First-principles data

| formula | system | method | remark | result |
|---|---|---|---|---|
| interstitial O in amorphous In-Ga-Zn oxide (In:Ga:Zn = 5:1:3) | mean over sites | HSE06 + transition-state theory with r²SCAN prefactors | a learned potential made the glass; not checked against measurements; it may sooner change its charge at most sites; a lower hop is often missed | log10 of the lowest-barrier hop's rate per second (charge 0, the O-O bond passes to another pair of O, at 100 °C) -6.2; log10 of the lowest-barrier hop's rate per second (charge 0, the O-O bond passes to another pair of O, at 250 °C) -0.7; log10 of the lowest-barrier hop's rate per second (charge 0, the O-O bond passes to another pair of O, at 400 °C) 2.3 |
| two H sitting in one O vacancy of amorphous Ga-Zn oxide having Ga:Zn = 1:1 | mean over sites | DD-PBE0 + transition-state theory with r²SCAN prefactors | a learned potential made the glass; not checked against measurements | log10 of the lowest-barrier hop's rate per second (charge 0, from two H on metals to one H on metal and a hydroxyl, at 100 °C) -6.7; log10 of the lowest-barrier hop's rate per second (charge 0, from two H on metals to one H on metal and a hydroxyl, at 250 °C) -1.0; log10 of the lowest-barrier hop's rate per second (charge 0, from two H on metals to one H on metal and a hydroxyl, at 400 °C) 2.1 |
| two H sitting in one O vacancy of amorphous In-Zn oxide having In:Zn = 1:2 | mean over sites | HSE06 (relaxed in HSE06) + transition-state theory with r²SCAN prefactors | a learned potential made the glass; not checked against measurements | log10 of the lowest-barrier hop's rate per second (charge 0, H moves among the metals, at 100 °C) 4.3; log10 of the lowest-barrier hop's rate per second (charge 0, H moves among the metals, at 250 °C) 6.8; log10 of the lowest-barrier hop's rate per second (charge 0, H moves among the metals, at 400 °C) 8.3 |
| molecular N2 at an interstitial site in a-InGaZnO4 with a reduced density of 5.24 g/cm³ | mean over sites beside voids | r²SCAN + transition-state theory | a learned potential made the glass; not checked against measurements; a lower hop is often missed; one hop doesn't show how mobile it is | log10 of the lowest-barrier hop's rate per second (charge 0, N2 moves to another place, at 100 °C) -11.2; log10 of the lowest-barrier hop's rate per second (charge 0, N2 moves to another place, at 250 °C) -4.7; log10 of the lowest-barrier hop's rate per second (charge 0, N2 moves to another place, at 400 °C) -1.0 |